DFT results

The (110) surface of TaMn2Ge (Fm-3m) (10.4 Å film) was studied in DFT-r2SCAN, where its net spin moment equals 1.38 μ_B/atom. Within DFT-HSE06, Cu₂ZnCdGa₂S₆ (P1) is found to have a calculated E_g of 1.65 eV. Within DFT-HSE06, a (001) slab of Zn₂ZrF₈ (C2/m) (8.5 Å film) is found to have an ionization potential of 9.87 eV. Within r2SCAN+D3(BJ)-ATM, Rb_{Ba} in BaCu₃O₄ (Cmmm) (1 in 4) is found to have a total spin magnetic moment of the cell of 3 Bohr magnetons and a largest atomic spin magnetic moment of 0.524 Bohr magnetons.